First-principles data

r2SCAN+SOC run on Pd₇SnGe₂ (I4/mmm, #139), (100) surface, d_slab = 6.0 Å finished: WF = 4.57 eV
DFT (PBEsol) run on InGa5As3Sb3 (Pm), neutral Sb vacancy (next to 4 Ga), 24-atom cell finished: theoretical occupied-unoccupied gap = 0.000 eV
MACE-MPA-0 (machine-learned potential) run on TiNbSi4 (C2/m), (001) surface, 14.3 Å film finished: surface energy σ = 1.90 J m⁻²
HSE06 hybrid DFT run on RhAl₆Ge₂ (P31m, #157), Va_Ge⁰, 54 atoms/cell finished: electronic DOS in a window of about ±0.4 eV centered on the Fermi energy = 0.206 states/eV per atom
PET-OMat-S (machine-learned potential) run on MnAl (I41/amd) finished: volume per atom = 13.5 A^3/atom
DFT (PBEsol) run on K₂CdGeSe₄ (I-42m, #121) finished: Θ_D (elastic) = 183.0 K
r2SCAN meta-GGA run on Sc₅HfN₆ (C2/m, #12) finished: electronic DOS in a window of about ±0.4 eV centered on the Fermi energy = 0.124 states/eV per atom
r2SCAN meta-GGA run on PtAu₂ (I4/mmm, #139) finished: unit-cell parameter a = 2.860 Å, cell parameter along the c axis = 12.25 Å
HSE06 hybrid DFT run on MgLa2O4 (Cmce), (110) surface, 7.5 Å film finished: conduction band minimum below the vacuum level = 1.18 eV
r2SCAN meta-GGA run on TaW₃Se₇Te (P3m1, #156), Va_W⁰ (site 3 of 3), 48 atoms/cell finished: electronic DOS in a window of about ±0.4 eV centered on the Fermi energy = 0.427 states/eV per atom
HSE12s run on Ca2YCu2 (P4/mbm) finished: electronic DOS in a window of about ±0.4 eV centered on the Fermi energy = 0.612 states/eV per atom
PET-OMAD-S (machine-learned potential) run on In₄AlN₅ (Cm, #8), Va_N⁰ (site 5 of 5), 30-atom supercell, elemental reference states finished: E_form = 1.66 eV
DFT (PBEsol) run on CoPd₂Ni₅ (Immm, #71), (001) surface, d_slab = 7.5 Å finished: electronic DOS in a window of about ±0.2 eV centered on the Fermi energy = 1.557 states/eV per atom, spin polarization near the Fermi level = -71.32 %, largest single-site spin moment (m_max) = 1.667 μB
r2SCAN meta-GGA run on CdAl4SbP3Se (Pm) finished: formation energy = -0.59 eV per atom
r2SCAN meta-GGA run on BaAu2 (I41/amd), (110) surface, 7.8 Å film (remark: doubtful: the k-mesh, or the interpolation on it, may be too coarse) finished: electronic DOS in a window of about ±0.2 eV centered on the Fermi energy = 0.304 states/eV per atom
AM05 run on Ta₄Nb₄Pb (Imm2, #44) (remark: doubtful: it includes the strain energy of another functional's geometry) finished: enthalpy of mixing ΔH_mix from the I4/mmm end members Nb₈Pb and Ta₈Pb = -3.553 meV/atom